Simulation summary

| formula | symmetry | case | theory | remark | enthalpy relative to the Pnma structure [meV/atom] |
|---|---|---|---|---|---|
| HCl | Pm-3m | at 1.5 GPa | HSE06 | doubtful: it includes the strain energy of another functional's geometry | 2044 |